Crystal	System	Functional	Remark	NQCC C_Q for ¹⁷O [MHz]	Quadrupolar asymmetry parameter η$_{Q}$
amorphous InGaZnO$_{4}$ cooled from the melt at 270 K/ps	O atom (bonded to 2 In and 1 Ga; 2.88 Å from the defect) at interstitial H (charge -1; as a hydroxyl; nearest metals In at 2.7 Å, In at 2.8 Å, Ga at 3.2 Å, In at 3.5 Å and Zn at 3.5 Å)	r²SCAN	such values missed their lab check; a learned potential made the glass; it may ionize in a larger cell; metals trap two of the electrons, and in HSE06 such forms are almost never as stable as charge +1	4.79	0.69